Calculated properties

When the gas-phase dissociation SnH3(NEt2)⁻ → SnH2(NEt2)⁻ + H is calculated with ωB97M-V//ωB97X-D3(BJ) (remark: not checked against measurements; the ion is at best metastable), the dissociation energy (T = 0 K) is 0.91 eV.
We ran ωB97M-V//ωB97X-D3(BJ) on TaCl5(CO)⁻(g) → TaCl4(CO)(g) + Cl⁻(g) (remark: not checked against measurements) and found that its dissociation energy (T = 0 K) is 2.73 eV.
We ran ωB97M-V//ωB97X-D3(BJ) on the gas-phase dissociation ScH(OMe)2⁺ → ScH(OMe)⁺ + OCH3 (remark: not checked against measurements) and found that its dissociation energy (T = 0 K) is 2.35 eV.
When the gas-phase dissociation CF3CH=CF2⁻ → CF2CHCF2 + F⁻ (parent molecule: 1,1,3,3,3-pentafluoropropene) is calculated with ωB97M-V//ωB97X-D3(BJ) (remark: not checked against measurements), the dissociation energy (T = 0 K) is 1.72 eV.
We ran ωB97M-V//ωB97X-D3(BJ) on gas-phase formation of OH⁻ from Be(OH)⁻ by loss of atomic Be (remark: not checked against measurements) and found that its dissociation energy (T = 0 K) is 3.61 eV.
When the gas-phase dissociation GaMe2Cl⁺ → GaMeCl + CH3⁺ is calculated with ωB97M-V//ωB97X-D3(BJ) (remark: not checked against measurements), the dissociation energy (T = 0 K) is 3.53 eV.
We ran ωB97M-V//ωB97X-D3(BJ) on the gas-phase dissociation GaMe2(AsH3)⁻ → GaMe2⁻ + AsH3 (remark: not checked against measurements) and found that its dissociation energy (T = 0 K) is 0.11 eV.
We ran ωB97M-V//ωB97X-D3(BJ) on the gas-phase dissociation RuH2(CO)3⁺ (rearranged) → RuH2(CO)2⁺ (rearranged) + CO (remark: not checked against measurements; unsure, as CCSD(T) disagrees) and found that its dissociation energy (T = 0 K) is 1.76 eV.
When the gas-phase dissociation triaz⁺ → CH3CHNNNCH(CH3)2 + CH3⁺ (parent molecule: the neutral radical of the 1,3-diisopropyltriazenido ligand) is calculated with ωB97M-V//ωB97X-D3(BJ) (remark: not checked against measurements), the dissociation energy (T = 0 K) is 4.30 eV.
When the gas-phase dissociation V(O)Me2⁻ → V(O)Me⁻ + CH3 is calculated with ωB97M-V//ωB97X-D3(BJ) (remark: not checked against measurements), the dissociation energy (T = 0 K) is 2.94 eV.
When the gas-phase dissociation GeMe2Et⁻ → GeMeEt + CH3⁻ is calculated with ωB97M-V//ωB97X-D3(BJ) (remark: not checked against measurements), the dissociation energy (T = 0 K) is 3.22 eV.
When the gas-phase dissociation GaMe2(iBu)⁻ → GaMe(iBu) + CH3⁻ is calculated with ωB97M-V//ωB97X-D3(BJ) (remark: not checked against measurements; the ion is at best metastable), the dissociation energy (T = 0 K) is 3.05 eV.